First-principles data

formula & system & theory & remark & result \\
\hline
hydroxylated hexagonal La2O3(0001), with 10.0 OH per nm² & band of the O-H stretch of OH bonded to three La (the higher in wavenumber of 2 such; one mode per cell) at the reacting site before the step O-H* + O-HfCl3* → (O)2HfCl2* + HCl (earlier: HfCl4 binds at O-H and loses Cl as HCl), 1.2 nm² cell & rev-vdW-DF2 & such values missed their lab check in r2SCAN+rVV10; one of several forms of this termination & harmonic wavenumber 3677 cm-1 \\
adsorbed Fe cluster of size n = 2 on an isolated MoS$_{2}$ monolayer with a 1/16 fraction of S vacancies in its top S plane & not reacted with the substrate & rev-vdW-DF2 & the same calculation in r2SCAN+rVV10 missed its lab check; only one of the forms has an atom in the vacancy; its magnetic state differs between methods & energy of the heaped or upright form less the flat-lying form 2.21 eV \\
a-La$_{2}$Hf$_{2}$O$_{7}$ & reaction Hf-O + H2O → Hf-OH + H-O of one molecule with one Hf-O bond, at one 2.03 Å bond picked for a low transition state, with the attacked Hf bonded to 6 O, and the leaving O to 1 Hf and 3 La at angles of 87°, 95° and 96° to the bond, in the product & r2SCAN+rVV10 & a learned potential made the glass; other bonds change too; the molecule falls apart with no barrier; the attacked bond doesn't fully break & Bader charge of the attacked Hf 2.62 e; Bader charge of the leaving O -1.32 e; Bader charge of the molecule's O -1.35 e; Bader charge of the transferred H 0.60 e \\
O$_{2}$ adsorbed on a chlorinated α-Al$_{2}$O$_{3}$(0001) surface with 5.1 Cl per nm² in terminal sites and 5.1 OH per nm² in bridging sites & molecular adsorption, coverage 0.73 nm⁻² & ωB97M-V//r2SCAN+rVV10 & not checked against measurements & adsorption energy (negative if bound) -0.08 eV \\